First-principles data

r²SCAN+rVV10 run on α-cristobalite SiO2(101) with 4.9 single silanols per nm², band of the rock of CH3 bonded to N (mixed with the antisymmetric deformation of CH3 bonded to N; the 2nd highest in wavenumber of 4 such; one mode per cell) at the reacting site after the step O-SiMe3* + SiH(NMe2)3 → O-SiH(NMe2)2* + SiMe3(NMe2) (earlier: SiMe3(NMe2) binds at O-H and loses NMe2 as HNMe2), 1.6 nm² cell (remark: such values missed their lab check in r2SCAN+rVV10; the product may have lower forms) finished: band position (harmonic approximation) = 1284 cm-1